DFT results

monoclinic Bi2FeGaO6 (space group Cm, monoclinic); r²SCAN+U; distance between the nearest gallium and oxygen atoms: 1.83 Å; distance between the nearest iron and oxygen atoms: 1.84 Å; distance between the nearest bismuth and oxygen atoms: 2.18 Å
monoclinic C17H16O2 (space group P21, monoclinic); r²SCAN+rVV10 shifted to the HSE06 gap; absorption threshold for vertical transitions at α = 1 μm⁻¹: 3.96 eV; computed onset–gap separation (E_onset − E_gap): 0.03 eV; absorption threshold for vertical transitions at α = 10 μm⁻¹: 4.60 eV; direct optical absorption coefficient α at λ = 589 nm: 0.00 per μm; maximum theoretical PV efficiency for a 0.5-micrometer-thick absorber (direct absorption only): 0.0 %
monoclinic Tl3ScSb2Se6 (space group C2/m, monoclinic); r²SCAN+rVV10; electron effective mass mn* (density of states): 0.58 m_e; Nc at 300 K: 1.1e+19 per cm³; energy separation between the two lowest conduction bands: 0.70 eV; effective mass of a hole (m*h): 0.75 m_e; m*_DOS,h: 0.89 m_e; 300 K effective density of valence-band states NV: 2.1e+19 per cm³
rhombohedral barium hexafluorohafnate (space group R-3m, rhombohedral); DFT (r2SCAN); stiffness coefficient c11: 101 GPa; stiffness coefficient c12: 46.2 GPa; stiffness coefficient c13: 25.5 GPa; stiffness coefficient c33: 107 GPa; stiffness coefficient c44: 16.6 GPa; stiffness coefficient c14: -2.7 GPa
rhombohedral K4Y3ScS8 (space group R-3m, rhombohedral); r²SCAN+rVV10; me* in the ab plane: 0.69 m_e; effective electron mass in the c direction: 1.1 m_e
orthorhombic CrCo6Al5 (space group Cmmm, orthorhombic); DFT (r2SCAN); bulk modulus: 186 GPa
triclinic Ti3Pd6Sn (space group P-1, triclinic); DFT (r2SCAN); Sn 5p electron count per atom (filled states): 2.9; normalized first moment of the occupied Sn 5p projected density of states about EF: -3.89 eV
orthorhombic K3Mg2Br7 (space group Cmmm, orthorhombic); r²SCAN+rVV10; hole effective mass along a: 1.3 m_e; b-axis hole effective mass: 1.4 m_e; hole effective mass along the c axis: 27 m_e
tetragonal VZn2 (space group I4/mmm, tetragonal); DFT (r2SCAN); (ρλ)_max (worst transport axis): 31.7 ×10⁻¹⁶ Ω m²
monoclinic Ca2AlF8 (space group C2/m, monoclinic); DFT (r2SCAN); average net Bader charge per Ca atom: 1.71 e; average net Bader charge per Al atom: 2.64 e; average net Bader charge per F atom: -0.76 e
Y6Bi3As2Te (space group C2/m); r²SCAN+rVV10; distance between the nearest yttrium and arsenic atoms: 2.91 Å; distance between the nearest yttrium and bismuth atoms: 3.03 Å; distance between the nearest yttrium and tellurium atoms: 3.08 Å
monoclinic Zn2PaBr8 (space group C2/m, monoclinic); r²SCAN+rVV10; magnitude of the spin contribution to the protactinium magnetic moment in the presence of SOC: 0.88 μB; total spin magnetic moment with spin-orbit coupling: 0.94 μB per formula unit
orthorhombic YAu (space group Pnma, orthorhombic); DFT (r2SCAN); absorption cross section per particle volume (C_abs/V) for a small sphere immersed in water, 400 to 700 nm: 27 μm²/μm³; absorption cross section per particle volume (C_abs/V) for a small sphere immersed in water, 700 to 1350 nm: 6.3 μm²/μm³
triclinic discandium trisulfide (space group P-1, triclinic); hybrid DFT (HSE06); computed band-gap energy: 2.22 eV; vs experimental value: Sc2S3 (Fddd): band gap 2.8 eV
tetragonal BaCu2BiSb (space group P4/nmm, tetragonal); r²SCAN+rVV10; formation enthalpy: -0.50 eV/atom
triclinic C12H10Cl2HgN4 (space group P-1, triclinic); r²SCAN+rVV10; stiffness coefficient c45: -1.3 GPa; stiffness coefficient c46: 2.4 GPa; stiffness coefficient c56: -0.2 GPa
rhombohedral Fe2(CO3)3 (space group R3, rhombohedral); r²SCAN+U; stiffness coefficient c15: -2.9 GPa
monoclinic CuNiMnTe3 (space group P21/m, monoclinic); r²SCAN+rVV10; V/N: 23.0 Å^3/atom
monoclinic Ba2Zn6GaAl (space group C2/m, monoclinic); DFT (r2SCAN); distance between the nearest zinc and gallium atoms: 2.56 Å; nearest-neighbour Zn–Zn distance: 2.57 Å; distance between the nearest zinc and aluminum atoms: 2.58 Å; distance between the nearest barium and zinc atoms: 3.35 Å
hexagonal ScRh3Ge2 (space group P63/mmc, hexagonal); DFT (r2SCAN); average net Bader charge per Sc atom: 1.67 e; average net Bader charge per Rh atom: -0.70 e; average net Bader charge per Ge atom: 0.21 e
tetragonal Rb2KMg2F7 (space group I4/mmm, tetragonal); hybrid DFT (HSE06); computed band-gap energy: 8.83 eV
Sr3Rh2Sb4 (space group C2/m); r²SCAN+rVV10; unscreened intraband plasma energy: 2.39 eV; lowest unscreened intraband plasma energy over electric-field directions: 1.12 eV; lowest plasmon energy: 13.40 eV; negative of the ratio of the real to the imaginary part of the permittivity at 633 nm: 0.01; solar absorptance of an opaque sample: 51 %; visible light transmittance of a 10 nm film: 38 %
Ba2Pt4CuSb3 (space group P-4m2); DFT (r2SCAN); average Bader volume of Ba: 24.7 Å³; average Bader volume of Pt: 25.0 Å³; average Bader volume of Cu: 15.1 Å³; average Bader volume of Sb: 22.3 Å³
trigonal Rb3Mn2SnCl9 (space group P-3m1, trigonal); r²SCAN+U+rVV10; energy above the ground-state hull: 29 meV/atom; theoretical density: 3.19 g/cm3; DFT+SOC formation energy: -1.799 eV/atom